First-principles data

According to r²SCAN+rVV10, K2Ge3O7 (C2/c) has an E_f of -1.94 eV per atom.

According to anisotropic Eliashberg theory in PBEsol, Ba2ZnAlGe2 (P3m1) has a T_c (aniso. Eliashberg) of 4.9 K.

According to r2SCAN, ZrTc2 (P6_3/mmc) has a solar absorptance of a flat surface of 34 %, a plasmonic figure of merit −ε′/ε″ at 633 nm of 0.26, a reflectance (633 nm) of 67 %, a light transmittance τ_v of a layer of thickness 10 nm under daylight illumination of 14 %, a reflectance difference between polarizations at 633 nm of 6 points and an avg. imaginary dielectric constant from band-to-band transitions (800–2500 nm) of 62.0.

At the r²SCAN+rVV10 level, Na2AuBi (P6_3/mmc) shows an E_f of -0.37 eV per atom.

According to r2SCAN, CsNa2TaO4 (P3_121) (temperature: 300) has a max. principal κ_L (300 K, BTE, r2SCAN) of 1.62 W/m·K, a r2SCAN-BTE orientationally averaged lattice thermal conductivity at 300 K in the isotopically pure limit of 1.62 W/m·K, a four-phonon contribution to the total scattering rate of heat-carrying phonons at 300 K (BTE, r2SCAN) of 9 % and a mean free path above which phonons carry half of the heat at 300 K (Boltzmann transport, r²SCAN) of 23.0 nm.

According to r²SCAN+rVV10, lead bromide iodide (Pnma) has a frequency of the lowest-lying optical mode of 19 1/cm and an ω_max(Γ) with LO–TO splitting of 139 1/cm.

At the r2SCAN level, nickel ditelluride (Pa-3) shows a volumetric mass density of 7.70 g/cm3, a ΔE vs. competing phases of 63 meV atom⁻¹, a cohesion energy of 3.23 eV per atom and an electronic DOS g(E_F) of 0.16 per eV per atom. As measured, NiTe2 (P-3m1) has a density of 7.72 g/cm³ (directly measured).

At the r²SCAN+rVV10 level, Rb2SeBr4 (P4/mmm) shows a volumetric mass density of 3.68 g/cm3, a ΔE vs. competing phases of 41 meV atom⁻¹ and a cohesion energy of 2.68 eV per atom.

At the r2SCAN level, YGaH (Cmcm) shows a magnetization M of 0.00 μB per atom.

According to strained cells' levels (r²SCAN, without spin-orbit coupling), ZnBe4S5 (Imm2) (temperature: 900, bands: hse06, carriers: holes, doping: 19) has a valence-band deformation potential of 3.3 eV.

According to r²SCAN+rVV10, Y2GeI2 (R-3m) has a volumetric mass density of 5.16 g/cm3, a ΔE vs. competing phases of -57 meV atom⁻¹ and a cohesion energy of 4.58 eV per atom.

According to GW (G₀W₀@r²SCAN), CaBe2Sb2 (P-3m1) has a calculated bandgap energy of 1.10 eV.

According to r²SCAN+rVV10, Ac2Al2I (P6_3/mmc) has an E_f of -0.88 eV per atom.

At the r²SCAN, of the electrons alone, at long wavelengths level, ordered KIn0.5Al0.5F4 (P1) shows a refractive index n of 1.396 and a birefringence of 0.011.

At the r²SCAN, for the best-conducting or the mean polarisation level, Y2SbO2 (I4/mmm) shows a lowest plasmon energy for the electric field along the most conductive direction or averaged over directions of 2.30 eV.

At the r²SCAN+rVV10 level, Rb3(NO2)Br2 (P1) shows an E_f of -1.49 eV per atom.

According to r2SCAN, parkerite-type Ni3Bi2S2 has a magnetization M of 0.00 μB per atom.

At the r2SCAN level, lithium yttrium tungstate (P2/c) shows a magnetization M of 0.00 μB per atom.

According to r²SCAN+D4, 3R-molybdenum ditelluride has a calculated Kane parameter E_p for the transition across the lowest direct bandgap of 1.42 eV.

According to r2SCAN, Li2Ti3Ag4Cd (P4/mmm) has a magnetization M of 0.00 μB per atom.

At the r2SCAN level, Mg2BeP2 (P3m1) shows a calculated Kane parameter E_p for the transition across the lowest direct bandgap of 0.05 eV.

At the r2SCAN level, YTh2Sb2Te (P3m1) shows a solar absorptance of a flat surface of 54 %, a plasmonic figure of merit −ε′/ε″ at 800 nm of 0.08, a reflectance (800 nm) of 32 % and a light transmittance τ_v of a layer of thickness 10 nm under daylight illumination of 54 %.

According to r2SCAN, Li2NiH2 (I4/mmm) (remark: the magnetic order is undecided) has a maximum local moment m_max of 0.26 μB, a magnetisation μ_0M of 0.04 T, an abs(P(E_F)) of 2 % and a ferromagnetic stabilization energy relative to the lowest competing magnetic order of 1 meV per magnetic atom.

According to r²SCAN+rVV10, RbK2Ba3P3 (Amm2) has a static dielectric constant ε_0 of 35.1.